DFT results

TiZr₂N in Immm | PET-OMat-S (machine-learned potential) | volume: 17 Å³/atom
Y₂Pt₂Au in Immm | PET-OMat-S (machine-learned potential) | shear modulus (Hill average): 30.32 GPa | Young's modulus (Hill average): 83.21 GPa | Poisson's ratio (Hill average): 0.372 | longitudinal speed of sound in a polycrystal: 3.554 km/s | transverse speed of sound in a polycrystal: 1.603 km/s | elastic Debye temperature: 193.5 K
Mg₂KInS₄ in I4̄2m | HSE | calculated smallest direct gap: 3.402 eV
TiV₃NiZn in I4/mmm | r²SCAN+rVV10 | calculated band gap: 0.0 eV
KAgF₆ in R3̄m, under an applied pressure of 4.5 GPa | LDA | volume: 12 Å³/atom
W₂TiC₂Si in Cm | BEEF-vdW (remark: doubtful: it includes the strain energy of another functional's geometry) | formation energy: 0.0 eV/atom
CsVS₂ in C2/c | r²SCAN (remark: doubtful: the run may have ended in a false, metastable or unconverged electronic or spin state) | lowest optical phonon at the zone centre (negative if imaginary): -589.6 cm⁻¹
silver aluminium selenide in P4₂/m | r²SCAN | density: 4.049 g/cm³ | mean distance to the nearest neighbour: 2.438 Å | lattice constant a: 6.264 Å | lattice constant c: 6.120 Å | shortest distance from Ag to another atom: 2.505 Å; vs observed: AgAlSe2 (chalcopyrite, I-42d): density = 5.07 g/cm³ (X-ray)
lanthanum yttrium oxide in P2₁/m | r²SCAN+D3(BJ) (remark: without LO-TO splitting) | highest zone-center phonon frequency: 606 cm-1
Na2Li4AcScP4 in C2/m | r²SCAN+rVV10 | hole mass (harmonic mean over directions): 0.389 m_e
A15 Nb₃In, under an applied pressure of 6 GPa | PBEsol+DMFT | largest lasting moment of a d shell in the paramagnet: 0.195 μB | largest instantaneous moment of a d shell: 1.749 μB | mass enhancement of the quasiparticles: 1.148
YIr4In in F-43m, on the lattice of YNi4In | r²SCAN+rVV10 | density of states within about 0.2 eV of the Fermi level: 0.689 states/eV per atom